DFT results

Task: estimate the r²SCAN+rVV10 result for Re(0001) on VB(111) (CrB structure).
Answer: interfacial cleavage energy 5.39 J/m2, work of adhesion (capped at twice the metal surface energy) 5.39 J/m2, contact angle (CA) 47 deg and equilibrium interfacial distance d_0 1.69 Å

Q: What does r²SCAN+rVV10 give for TiN(001)/VB(111)?
A: The interfacial cleavage energy is 2.51 J/m2, the work of adhesion (capped at twice the metal surface energy) is 2.51 J/m2, the contact angle (CA) is 66 deg and the equilibrium interfacial distance d_0 is 1.56 Å.

Task: estimate the HSE06+SOC result for the In0.3125Al0.5625Ga0.125Sb/InGaSb (In content 31.25%) heterojunction on a (001) In0.3125Ga0.6875Sb substrate.
Answer: conduction band discontinuity ΔE_c (positive if higher in the second layer) -0.638 eV, valence band discontinuity ΔE_v (positive if higher in the first layer) -0.228 eV, calculated band gap of the first layer 1.148 eV and calculated band gap of the second layer 0.282 eV

Task: estimate the r²SCAN+rVV10 result for the HfSi(110)/ScNbO4(110) interface.
Answer: minimum interfacial distance 2.03 Å and interface dipole Δ 0.56 eV

Q: What does r²SCAN+rVV10 give for W(110)/Y2O3(110)?
A: The equilibrium interfacial distance d_0 is 2.29 Å.

Task: estimate the r²SCAN+rVV10 with HSE06 band edges result for I-42m Cu2CdSnTe4(001) on P21/c As2Se3(010).
Answer: valence band discontinuity ΔE_v (positive if higher in the film) 1.09 eV and conduction band discontinuity ΔE_c (positive if higher in the film) -0.37 eV

Q: What does r²SCAN+rVV10 give for the MgV2O6(001)/cubic CdS(110) interface?
A: The work of separation (WoS) is 0.27 J/m2, the minimum interfacial distance is 2.42 Å and the interface dipole Δ is 0.09 eV.

Task: estimate the r²SCAN with hybrid band edges result for the interface between a-Al2Hf2O7 and 4H-SiC (remark: a learned potential made the glass; this method failed a lab check: barrier for electrons).
Answer: conduction band discontinuity ΔE_c (positive if higher in the insulator) 1.235 eV

Q: What does r²SCAN+rVV10 with HSE06 band edges give for GaAs(110) covered by CaCrO4(101)?
A: The valence band discontinuity ΔE_v (positive if higher in the film) is -3.37 eV and the conduction band discontinuity ΔE_c (positive if higher in the film) is -1.12 eV.

Task: estimate the r²SCAN+rVV10 with HSE06 band edges result for the HoHg(110)/GeS(001) interface (remark: this method failed a lab check: a barrier's change between two metals on one substrate; 4f levels left out).
Answer: Schottky barrier Φ_n 1.21 eV and Schottky barrier Φ_p 0.48 eV

Task: estimate the r²SCAN with HSE06 band edges result for LaCu2 on top of InP(110) (remark: this method failed its lab check).
Answer: Schottky barrier Φ_n 0.21 eV and Schottky barrier Φ_p 1.12 eV

Q: What does dielectric-dependent PBE0 give for the interface between a-Al0.9Ti0.1O0.94N0.4 and GaSb (remark: a learned potential made the glass; this method failed its lab check)?
A: The calculated band-gap energy of the gate insulator is 5.381 eV.